rev-vdW-DF2//r2SCAN+rVV10 predicts that (cyclopentadienyl)trimethoxohafnium adsorbed on a full inhibitor layer of acetylacetone (enol) (bound by Hacac + NH2* → C5H7O2* + NH3; 3.4 per nm²) on amorphous Si<sub>3</sub>N<sub>4</sub> with surface densities of 4.3 NH<sub>2</sub> and 4.3 NH per nm² (1.16 nm² surface unit cell) (remark: not checked against measurements; one patch of a glass that a learned potential made; the slab has a lower form) has a molecular adsorption energy (negative if bound) of -0.78 eV.
rev-vdW-DF2//r2SCAN+rVV10 predicts that bis(cyclopentadienyl)ruthenium adsorbed on a full inhibitor layer of bis(dimethylamino)dimethylsilane (bound by SiMe2(NMe2)2 → SiC6H17N2* + ½ H2; 1.9 per nm²), less one molecule per cell, on Ru (0001), bare (1.57 nm² surface unit cell) (remark: not checked against measurements; it binds more strongly between the inhibitors) has a molecular adsorption energy (negative if bound) of -0.91 eV.
r2SCAN+rVV10 gives bis(cyclopentadienyl)dimethylhafnium adsorbed on a full inhibitor layer of trimethoxy(propyl)silane (bound by Si(nPr)(OMe)3 + H* → SiC5H13O2* + CH4O; 2.5 per nm²) on amorphous HfO<sub>2</sub> with 6.7 OH/nm² (1.19 nm² surface unit cell) (remark: not checked against measurements; one patch of a glass that a learned potential made) a molecular adsorption energy (negative if bound) of -0.66 eV.
rev-vdW-DF2//r2SCAN+rVV10 gives dichlorobis(cyclopentadienyl)hafnium adsorbed on a full inhibitor layer of acetic acid (bound by AcOH + OH* → C2H3O2* + H2O; 3.4 per nm²), less one molecule per cell, on amorphous SiO2 with 4.1 OH per nm² (1.45 nm² cell) (remark: not checked against measurements; one patch of a glass that a learned potential made; the slab has a lower form) a molecular adsorption energy (negative if bound) of -0.88 eV.